- Σ5 (210)[001] symmetric tilt grain boundary in bcc Ta: r2SCAN (remark: may depend on the cell's size) largest cavity radius, center to nearest nucleus 2.14 Å
- La-doped tetragonal (P42/nmc) ZrO2 with La on 6.25% of cation sites and compensating vacancies on 1.56% of O sites, Zr30La2O63 SQS supercell, one configuration, matched to the polar phase's (001) plane at -3% biaxial strain, own lowest-energy orientation: LDA (remark: the same calculation in r2SCAN+rVV10 missed its lab check; functionals disagree widely) ⟨ε^S⟩, static relative permittivity 34.7, static relative permittivity perpendicular to the film (constant strain, fourfold axis normal to the film) 21.6, smallest principal component of the clamped static dielectric tensor 21.5, middle principal static relative permittivity at fixed strain 37.1, maximum principal value of the clamped static dielectric tensor (constant strain) 45.3
- a-Ga-Zn-O (cation ratio Ga:Zn = 1:5), Zn atom (neighbours O at 1.93, 1.97 and 2.01 Å; nearest metal Zn at 2.93 Å; 1.97 Å from the defect) at an O vacancy (charge +1; the missing O was bonded to 2 Ga and 1 Zn; nearest metals Ga at 1.6 Å, Zn at 2.0 Å, Ga at 2.9 Å, Zn at 3.0 Å and Ga at 3.4 Å): HSE06 on r2SCAN geometries (remark: not checked against measurements; a learned potential made the glass; the isotropic part lacks core polarization; this form is never the stable one in HSE06) zinc-67 isotropic hyperfine constant 53.6 MHz, smallest-magnitude ⁶⁷Zn A-tensor principal component 47.1 MHz, principal ⁶⁷Zn hyperfine coupling constant of intermediate magnitude 48.4 MHz, principal ⁶⁷Zn hyperfine coupling constant of largest magnitude 65.2 MHz
- electron-induced dipolar dissociation of gaseous HfO2 into O⁻ and HfO⁺: ωB97M-V//ωB97X-D3(BJ) (remark: not checked against measurements) reaction threshold energy from thermochemistry at 0 K 11.79 eV